First-principles data

| crystal | system | method | remark | lower limit of log10 of the uptake rate on Cl-precovered Cu divided by that on SiO2 at 250 °C | lower limit of log10 of the uptake rate on Cl-precovered Cu divided by that on SiO2 at 350 °C | upper limit of the decimal logarithm of the uptake rate on Cu covered with Cl relative to that on SiO2 at 250 °C | upper limit of the decimal logarithm of the uptake rate on Cu covered with Cl relative to that on SiO2 at 350 °C |
|---|---|---|---|---|---|---|---|
| Cu(100), with half a layer of Cl in fourfold hollows (c(2×2)) versus amorphous SiO2 with 4.1 OH per nm² | initial uptake of tricarbonyl(trimethylenemethane)ruthenium with no inhibitor, precursor supplied at 10 Pa | transition-state theory on r2SCAN+rVV10 (no better than guessing on published processes) | this method missed its lab check on sticking probabilities; first steps on ideal surfaces, not a film's selectivity; one patch of a glass that a learned potential made; the limits are for a further step that takes 1 s or no time; the reference surface relaxed to a lower form; the slab has a lower form; this approach missed its lab check on selectivity; uptake on Cl-covered Cu may be too high | -13.9 | -11.3 | -12.4 | -8.1 |